Compound & Symmetry & Case & Method & Remark & Defect formation energy [eV] \\
\hline
ordered Sc$_{0.75}$Ga$_{0.25}$N & P4/mmm & neutral vacant Ga site ($\mathrm{Va_{Ga}}$), relative to the pure elements, supercell of 32 atoms & r²SCAN & - & 5.0 \\
In$_{6}$PAs$_{4}$Sb & Pm & neutral vacant In site ($\mathrm{Va_{In}}$) (next to 2 As and 2 P), relative to the pure elements, supercell of 24 atoms & PET-MAD-S 1.6 (machine-learned potential) & - & 4.1 \\
WMoS4 & P-6m2 & neutral S vacancy (next to 3 W), under +2.25% of biaxial strain in the (0001) plane, 24-atom cell, from the pure elements & optB88-vdW & - & 3.6 \\
LaKTe$_{2}$ & R-3m & neutral vacant Te site ($\mathrm{Va_{Te}}$), relative to the pure elements, supercell of 28 atoms & SevenNet-0 (machine-learned potential) & - & 2.2 \\
ordered Ta$_{0.5}$Nb$_{0.5}$P & Imm2 & neutral Nb antisite on the P site ($\mathrm{Nb_{P}}$) (next to 2 Nb and 4 Ta), relative to the pure elements, supercell of 36 atoms & GGA-PBEsol & doubtful: it includes the strain energy of another functional's geometry & 4.9 \\
ordered W$_{0.5}$Mo$_{0.5}$Al$_{5}$ & P312 & neutral vacant Al site ($\mathrm{Va_{Al}}$) (site 5 of 5), relative to the pure elements, supercell of 36 atoms & PET-MAD-S 1.6 (machine-learned potential) & - & 1.8 \\
ordered In$_{0.5}$Ga$_{0.5}$N & R3m & neutral vacant N site ($\mathrm{Va_{N}}$) (next to 3 Ga and 1 In), relative to the pure elements, supercell of 28 atoms & GGA-PBEsol & - & 2.5 \\
ordered CdTe$_{0.5}$Se$_{0.5}$ & P-4m2 & neutral vacant Se site ($\mathrm{Va_{Se}}$), relative to the pure elements, supercell of 32 atoms & GGA-PBE & - & 2.5 \\
ordered WSe$_{1.75}$Te$_{0.25}$ & P3m1 & neutral vacant W site ($\mathrm{Va_{W}}$) (site 3 of 4), relative to the pure elements, supercell of 36 atoms & DFT-LDA & doubtful: it includes the strain energy of another functional's geometry & 5.0 \\
PtSnSSe$_{3}$ & P3m1 & neutral Sn antisite on the S site ($\mathrm{Sn_{S}}$), relative to the pure elements, supercell of 24 atoms & PBE+D3(BJ) & - & 1.3 \\
C15 Ni$_{2}$Zr & - & neutral Ni antisite on the Zr site ($\mathrm{Ni_{Zr}}$), Ni-rich environment, 24 atoms per supercell & GGA-PBEsol & - & -1.7 \\
AlGa$_{3}$In$_{2}$N$_{6}$ & P3m1 & neutral Al antisite on the In site ($\mathrm{Al_{In}}$) (site 2 of 2), relative to the pure elements, supercell of 36 atoms & r²SCAN & - & -3.6 \\
ordered Sn$_{0.5}$Ge$_{0.25}$Si$_{0.25}$O$_{2}$ & P2 & neutral Sn antisite on the Ge site ($\mathrm{Sn_{Ge}}$), relative to the pure elements, supercell of 48 atoms & r2SCAN+D3(BJ)-ATM & - & 0.5 \\
CdAg$_{2}$Li & Fm-3m & neutral Ag antisite on the Cd site ($\mathrm{Ag_{Cd}}$), relative to the pure elements, supercell of 32 atoms & GGA-PBE & doubtful & 0.3 \\
ordered Sn$_{2.5}$Ge$_{0.5}$C$_{2}$ & Cm & neutral vacant C site ($\mathrm{Va_{C}}$) (site 1 of 4), relative to the pure elements, supercell of 30 atoms & rVV10 & doubtful: a reported test of magnetic order or of stability may not show what is said of it & -2.6 \\
GeSi$_{11}$ & P3m1 & neutral Ge interstitial ($\mathrm{Ge_{i}}$), Si-rich environment, 36 atoms per supercell & GGA-PBE & - & 2.8 \\